DFT results

CoPt9Sn2 (P4/mmm)
functional: DFT-r2SCAN
minimum cobalt–platinum bond distance d_min: 2.73 Å
minimum Pt–Pt interatomic distance: 2.73 Å
minimum platinum–tin bond distance d_min: 2.81 Å

rhombohedral Mn₂Fe₄GeSi (R-3m)
functional: DFT-r2SCAN
minimum manganese–iron bond distance d_min: 2.41 Å
minimum iron–silicon bond distance d_min: 2.45 Å
minimum iron–germanium bond distance d_min: 2.48 Å

NiCoSnF6 (P312)
functional: r2SCAN+U
minimum nickel–fluorine bond distance d_min: 2.01 Å
minimum cobalt–fluorine bond distance d_min: 2.05 Å
minimum tin–fluorine bond distance d_min: 2.41 Å

Ba2MgUS6 (P21/c)
functional: r2SCAN+rVV10
minimum uranium–sulfur bond distance d_min: 2.53 Å
minimum magnesium–sulfur bond distance d_min: 2.56 Å
minimum barium–sulfur bond distance d_min: 3.17 Å

cubic BiPdF₆ (Fm-3m)
functional: DFT-r2SCAN
minimum palladium–fluorine bond distance d_min: 2.04 Å
minimum bismuth–fluorine bond distance d_min: 2.21 Å

orthorhombic Mg₅AgAu₂ (Pbam)
functional: DFT-r2SCAN
minimum magnesium–silver bond distance d_min: 2.75 Å
minimum magnesium–gold bond distance d_min: 2.82 Å

monoclinic Sr₅CaBr₁₂ (C2/m)
functional: r2SCAN+rVV10
minimum calcium–bromine bond distance d_min: 2.92 Å
minimum strontium–bromine bond distance d_min: 3.03 Å

monoclinic K₂PaTiTe₄ (P2/m)
functional: r2SCAN+rVV10
minimum titanium–tellurium bond distance d_min: 2.95 Å
minimum protactinium–tellurium bond distance d_min: 3.06 Å
minimum potassium–tellurium bond distance d_min: 3.39 Å